First-principles data

linear response in PBEsol gives Ba7Pd5 in C2/m, #12 an electron-phonon coupling constant of 0.28.
r2SCAN predicts that the (310) face of Hf3TaN2 in Cmcm, #63 has a surface energy of 2.32 J m⁻².
linear response in r2SCAN predicts that Nb3GaN in Cmcm, #63 has an electron-phonon coupling constant of 0.58.
r2SCAN predicts that the (211) surface of ZnGeAsP in I212121 has a surface energy of 0.85 J m⁻².
PBEsol predicts that Hf3Ni3Sb4 in I-43d, #220 has a theoretical density of 10.99 g/cm³ and a ΔE vs. competing phases of -9 meV atom⁻¹.
Boltzmann equation in the hybrid HSE06 predicts that Sr(N3)2 in Fddd has an average frequency-normalised phonon broadening at 300 K at the HSE06 level of 8.5 %.
r2SCAN+rVV10 gives the (102) face of La2InTe in P4/mmm, #123 a WF of 3.29 eV.
r2SCAN gives CaAu6Bi2 in P3m1 a plasma frequency anisotropy ω_p,mid/ω_p,max along the principal axes of 1, a solar absorptivity of a planar surface of 41 %, a visible light transmittance of a film 10 nm thick of 16 %, a plasmonic FOM (−Re ε/Im ε) at 633 nm of 0.00, a spectral reflectance at 633 nm of 58 % and a reflectance difference between polarizations at 633 nm of 3 points.